At the PBEsol level, the band of the bend of OH bonded to two Hf (the higher in wavenumber of 2 such; one mode per cell) at the reacting site after the step O-H* + SiMe2(NMe2)2 → O-SiMe2(NMe2)* + HNMe2 on hydroxylated m-HfO₂(1̄11) with 2.3 terminal and 2.3 bridging OH groups per nm² (1.3 nm² cell) (remark: such values missed their lab check in r2SCAN+rVV10; the product may have lower forms) shows a harm. freq. of 947 1/cm.
At the RPBE at r2SCAN's lattice level, the complex formed by P substituting for Si and Mg substituting for Si in alpha-quartz SiO₂ (space group P3₂21) (charge -1, C1 symmetry, local vibrational mode: the 2nd highest of 2, mainly a stretch of O-P, in a phonon gap) (remark: its lab check passed, but had no case like this) shows a harm. freq. of 970 1/cm.
At the PBEsol level, the band of the antisymmetric N-H stretch of weakly hydrogen-bonded NH2 bonded to Hf and Si (one mode per cell) at the reacting site before the step N-HfCl3* + NH3 → N-HfCl2(NH2)* + HCl (earlier: HfCl4 binds at N-H and loses Cl as HCl) on β-Si₃N₄(0001) covered with NH₂ (6.0 nm⁻²) and NH (6.0 nm⁻²) (1.5 nm² cell) (remark: such values missed their lab check in r2SCAN+rVV10) shows a harm. freq. of 3452 1/cm.
At the r2SCAN+rVV10 level, the band of the symmetric C-H stretch of CH2 bonded to C and N (the higher in wavenumber of 2 such; one mode per cell) at the reacting site after the step Hf(NEtMe)4 → Hf(NEtMe)3* + NEtMe* on bare Si(100), with buckled dimers (p(2×2)) (1.2 nm² cell) (remark: the product may have lower forms) shows a harm. freq. of 2971 1/cm, an anharmonicity-corrected wavenumber (Morse model) of 2833 1/cm and a harmonic wavenumber ν̃ of the deuterated analogue (D instead of H) of 2163 1/cm.